In7GaAl2P8Sb2 (Pm, no. 6) | r2SCAN meta-GGA | average nearest-neighbor distance around In (CN = 4) 2.612 Å | average nearest-neighbor distance around Ga (CN = 4) 2.432 Å
InGa3Al2AsSb5 (P1) | HSE06 hybrid DFT | average nearest-neighbor distance around In (CN = 4) 2.790 Å
Cu4Tl3InTe8 (C2, no. 5) | DFT (PBEsol) | average nearest-neighbor distance around In (CN = 4) 2.828 Å | average nearest-neighbor distance around Tl (CN = 4) 2.893 Å
In2O3 (C2/m, no. 12) | r2SCAN meta-GGA | average nearest-neighbor distance around In (CN = 4) 2.128 Å
InGaTe5 (Cmc21, no. 36) | HSE06+D3 | average nearest-neighbor distance around In (CN = 4) 2.807 Å
ScIn3Bi2O4 (Amm2, no. 38) | r2SCAN meta-GGA | average nearest-neighbor distance around In (CN = 4) 2.190 Å
In3Ga4AlAs8 (Pm, no. 6) | HSE06 hybrid DFT | average nearest-neighbor distance around In (CN = 4) 2.601 Å
Y2InGaAl3N7 (Cm, no. 8) | HSE06 hybrid DFT | average nearest-neighbor distance around In (CN = 4) 2.145 Å | average nearest-neighbor distance around Y (CN = 4) 2.219 Å
Mg3RuPd2In2Ge (Amm2, no. 38) | r2SCAN meta-GGA | average nearest-neighbor distance around In (CN = 4) 2.765 Å
AlInGa6Te6Se2 (Cm, no. 8) | rev-vdW-DF2 | average nearest-neighbor distance around In (CN = 4) 2.695 Å | average nearest-neighbor distance around Al (CN = 4) 2.504 Å